DFT-PBEsol gives the (100) surface plane of Mg3IrCu intermetallic (space group Cmcm, orthorhombic) (4.4 Å film) a surface energy of 1.1 J/m2.
EAM (force field) gives the (110) surface plane of NiCu4 intermetallic (space group I4/m, tetragonal) (7.9 Å film) a surface energy of 2.4 J/m2.
SOGGA gives the (100) surface plane of Sc2Pd2Ag intermetallic (space group P4/mbm, tetragonal) (14.7 Å film) (remark: doubtful: it includes the strain energy of another functional's geometry) a surface energy of 1.6 J/m2.
DFT-PBEsol predicts that the (001) surface plane of ReO3-type CaZrF6 (12.8 Å film) has a surface energy of 0.3 J/m2.
DFT-PBEsol gives the (101) surface plane of samarium cobalt germanide (SmCo2Ge2) (space group I4/mmm, tetragonal) (3.7 Å film) a surface energy of 1.8 J/m2.
SevenNet-0 (machine-learned potential) gives the (100) surface of Zr4TaC4 (space group I4/m) (10.9 Å film) a surface energy of 1.9 J/m2.
MS1 gives the (101) surface plane of RuRh2Ga3 intermetallic (space group P4/mmm, tetragonal) (8.5 Å film) (remark: doubtful: it includes the strain energy of another functional's geometry) a surface energy of 2.2 J/m2.
DFT (r2SCAN) predicts that the (11-20) surface plane of ilmenite-type CaSnO3 (8.3 Å film) has a surface energy of 1.3 J/m2.
GAM gives the (11-20) surface plane of IrCo4Pt intermetallic (space group P-3m1, trigonal) (7.8 Å film) (remark: doubtful: it includes the strain energy of another functional's geometry) a surface energy of 2.3 J/m2.
DFT-PBEsol gives the (100) surface of RaMnSbF (space group P4/nmm) (4.5 Å film) (remark: not the ground state) a surface energy of 0.6 J/m2.
MS0 gives the (001) surface plane of SrIn2Bi intermetallic (space group Pmmn, orthorhombic) (15.2 Å film) (remark: doubtful: it includes the strain energy of another functional's geometry) a surface energy of 0.5 J/m2.
DFT (r2SCAN) gives the (110) surface plane of Hf2Pt2GaBi intermetallic (space group I-42d, tetragonal) (8.9 Å film) a surface energy of 1.7 J/m2.
PET-OMat-S (machine-learned potential) predicts that the (010) surface plane of C1 S2 Se3 Y6 (space group C2/m, monoclinic) (11.6 Å film) has a surface energy of 0.7 J/m2.
hybrid DFT (HSE06) gives the (110) surface plane of CsCl-type ThSe (10.2 Å film) (remark: doubtful: it includes the strain energy of another functional's geometry) a surface energy of 1.1 J/m2.
DFT (r2SCAN) predicts that the (100) surface plane of Mn2Pd6Ag intermetallic (space group C2/m, monoclinic) (12.3 Å film) (remark: not the ground state) has a surface energy of 1.7 J/m2.
r2SCAN+D3(BJ) gives the (111) surface plane of VRh3 intermetallic (space group Pm-3m, cubic) (8.7 Å film) a surface energy of 3.0 J/m2.
hybrid DFT (HSE06) predicts that the (101) surface of Co3Pt2Al (space group P4/mmm) (10.4 Å film) (remark: doubtful: it includes the strain energy of another functional's geometry) has a surface energy of 1.3 J/m2.
PBEsol+D3 predicts that the (11-20) surface plane of gallium aluminum arsenide (GaAl2As3) (space group P3m1, trigonal) (4.0 Å film) (remark: doubtful: it includes the strain energy of another functional's geometry) has a surface energy of 0.8 J/m2.
r2SCAN+rVV10 predicts that the (001) surface plane of IrCo intermetallic (space group Pnma, orthorhombic) (10.3 Å film) (remark: doubtful: it includes the strain energy of another functional's geometry) has a surface energy of 3.0 J/m2.
SG4 gives the (010) surface plane of double perovskite Sr2YSbO6 (11.7 Å film) (remark: doubtful: it includes the strain energy of another functional's geometry) a surface energy of 1.3 J/m2.
DFT-PBEsol gives the (110) surface plane of CaBi intermetallic (space group P4/mmm, tetragonal) (7.9 Å film) a surface energy of 0.5 J/m2.
DFT-PBEsol predicts that the (100) surface of SrCuGa2Al (space group I-4m2) (10.5 Å film) has a surface energy of 1.1 J/m2.
PBEsol+D3(BJ) gives the (010) surface plane of Au2 Ba1 Ge1 Te4 (space group I222, orthorhombic) (7.9 Å film) (remark: doubtful: it includes the strain energy of another functional's geometry) a surface energy of 0.5 J/m2.
SevenNet-l3i5 (machine-learned potential) gives the (100) surface plane of baddeleyite-type TaNO (14.7 Å film) a surface energy of 1.2 J/m2.
DFT-PBEsol gives the (110) surface plane of ScVFe2 intermetallic (space group P4/mmm, tetragonal) (10.3 Å film) a surface energy of 2.3 J/m2.
PBEsol+SOC gives the (001) surface of TlAt (space group Fm-3m) (7.0 Å film) a surface energy of 0.1 J/m2.
hybrid DFT (HSE06) predicts that the (110) surface plane of rubidium cobalt hydride (Rb3CoH6) (space group Fm-3m, cubic) (11.9 Å film) has a surface energy of 0.3 J/m2.
DFT-PBEsol predicts that the (100) surface of AgCd2GaSe4 (space group I-42m) (9.0 Å film) has a surface energy of 0.6 J/m2.
hybrid DFT (HSE06) predicts that the (100) surface plane of cadmium telluride (CdTe) (space group Pnma, orthorhombic) (14.1 Å film) has a surface energy of 0.1 J/m2.
r2SCAN+SOC gives the (100) surface plane of strontium magnesium zinc germanide (SrMgZnGe2) (space group I-4m2, tetragonal) (6.6 Å film) a surface energy of 1.0 J/m2.
PET-OMat-S (machine-learned potential) gives the (101) surface plane of iron boride (Fe3B2) (space group P4/mbm, tetragonal) (3.8 Å film) a surface energy of 2.9 J/m2.
DFT (r2SCAN) gives the (110) surface plane of Ta3VW2 intermetallic (space group P4/mmm, tetragonal) (4.5 Å film) a surface energy of 2.9 J/m2.